First-principles data

iron aluminum silicide (Fe2AlSi) [Pm-3m] by DFT-r2SCAN => lattice parameter a 5.560 angstrom
Ti3CuZn2 intermetallic [P4/mmm] by DFT-HSE06 => density of electronic states g(E) within roughly 0.4 eV on either side of the Fermi level 0.770 states/eV per atom
NbRu2Al intermetallic [Fm-3m], Pt substituting for Al, on 1 of 8 sublattice sites by DFT-PBEsol => substitution energy E_sub 2.35 eV
RuNi2Cu2 intermetallic [R-3m], (10-11) slab, 6.6 Å slab by DFT-HSE06 => density of electronic states g(E) within roughly 0.2 eV on either side of the Fermi level 0.601 states/eV per atom